Simulation summary

crystal; space group; system; theory; remark; result; expt.
Ba26LuO26N; Fm-3m; -; first-order quasi-harmonic phonons in HSE06 (with r²SCAN's k-mesh correction); -; "V(300 K) from first-order QHA with HSE06 21.21 Å3/atom; proportion of the positive thermal expansion contribution cancelled by negative-Grüneisen phonons at 300 K in HSE06 0.00 %"; -
SrBi7V8O32; P1; -; r2SCAN; -; ΔE_f -2.17 eV atom⁻¹; -
ZnBeS2; Pmc21; -; HSE06; -; net spin moment 0.00 Bohr magnetons per atom; -
La₅In₃O; I4/mcm; -; r2SCAN; -; "volumetric mass density 6.31 g/cm3; E_hull (compound itself excluded from the hull) 12 meV per atom; atomisation energy per atom 4.47 eV atom⁻¹; electronic density of states at the Fermi level N(E_F) 0.50 per eV per atom"; -
WCoB(101) surface; Pnma; non-spin-polarized; r2SCAN; -; work function 4.88 eV; -
NiVO₄; P1̄; -; r²SCAN+U; -; calculated smallest direct band-gap energy E_g,dir 0.62 eV; -
orthorhombic GeS; Pnma; -; rev-vdW-DF2; -; "volumetric mass density 4.15 g/cm3; E_hull (compound itself excluded from the hull) -82 meV per atom"; density 4.24 g/cm³ (orthorhombic)
ordered Na₀.₅Li₀.₅AlO₂; P2/m; -; HSE06; -; calculated VBM–CBM gap 7.54 eV; -
LiAl4Sb4Br; Pmn21; -; r²SCAN+rVV10; -; net spin moment 0.00 Bohr magnetons per atom; -
Ga15TiSn7IrO40; P1; -; r²SCANh; -; calculated VBM–CBM gap 1.90 eV; -
Na2Sc5AlSn2O2; I4/mmm; -; r2SCAN; -; ΔE_f -1.38 eV atom⁻¹; -
Ge₅O(AsO₄)₆; R3̄c; -; r²SCAN+rVV10; -; net spin moment 0.00 Bohr magnetons per atom; -
AgMg2AlTe4; I-4; -; r2SCAN; -; compression modulus 42 GPa; -
Mg₆SnO₈(100) surface; P4₃32; -; r2SCAN; -; ionization potential 5.63 eV; -
DyPaO₄; P4₂/mmc; -; r2SCAN; -; "modulus of rigidity (G) 92 GPa; Young modulus 241 GPa"; -
CaAg2GeS4; I-42m; -; r2SCAN; -; calculated VBM–CBM gap 1.75 eV; -
RbCu₃Te₂; P3̄m1; -; HSE06; -; "calculated smallest direct band-gap energy E_g,dir 2.16 eV; calculated fundamental gap including spin–orbit effects 1.94 eV"; -
In2Se3; Cm; -; r²SCAN+rVV10; -; "volumetric mass density 5.74 g/cm3; E_hull (compound itself excluded from the hull) 28 meV per atom; atomisation energy per atom 3.33 eV atom⁻¹"; "In2Se3 (hexagonal): density 5.8 g/cm³ (298 K); In2Se3 (phase not stated): cohesive energy 3.05 eV per atom (heats of formation)"
InTh5Te4; P2/m; -; r²SCAN+rVV10; -; net spin moment 0.00 Bohr magnetons per atom; -
β-GaAlO₃; -; -; r²SCAN+rVV10; -; "volumetric mass density 4.92 g/cm3; E_hull (compound itself excluded from the hull) 6 meV per atom; atomisation energy per atom 5.82 eV atom⁻¹"; -
SiTe₂(100) surface; I4̄3m; -; r2SCAN; -; specific surface energy 0.26 J m-2; -
ordered K₁.₇₅Na₀.₂₅Sn₂O₃; R32; -; HSE06; -; "calculated fundamental gap including spin–orbit effects 1.82 eV; volumetric mass density 4.04 g/cm3; E_hull (compound itself excluded from the hull) 23 meV per atom"; -
L21 Ru₂HfAl(331) surface; -; -; r2SCAN; -; specific surface energy 2.54 J m-2; -
Hf₃N₄(111) surface; Pnma; -; r2SCAN; -; specific surface energy 2.04 J m-2; -
AcAl₂; I4₁/amd; -; r2SCAN; -; "Fermi velocity (RMS average) 4.76 10⁵ m/s; a-axis plasma energy ħω_p 3.65 eV; plasma frequency for light polarized along b 3.65 eV; plasma energy along the c direction 3.63 eV"; -
Li₄CaMg₂Ge₂N₆(12̄1) surface; P1̄; -; r2SCAN; -; specific surface energy 1.14 J m-2; -
LiRhCdSn; R3̄m; -; r²SCAN+rVV10; -; cell volume per atom 16.6 Å3/atom; -
YRh3O6; C2/m; -; HSE06; -; calculated VBM–CBM gap 3.34 eV; -
LaCuBi₂; P4/nmm; -; r²SCAN+rVV10; -; "modulus of rigidity (G) 27 GPa; Young modulus 71 GPa"; -
NdPa₄O₁₀; R3̄m; -; r2SCAN; "4f moments left out; the magnetic order is undecided"; net spin moment 0.20 Bohr magnetons per atom; -
Ta2NbC2Sb; P63/mmc; -; r2SCAN; -; ΔE_f -0.36 eV atom⁻¹; -
InSbSe; P3m1; -; optB86b-vdW; -; net spin moment 0.00 Bohr magnetons per atom; -